Within DFT (PBEsol), N5TaW4 (No. 38) is found to have an average volume per atom of 10.2 Å^3/atom.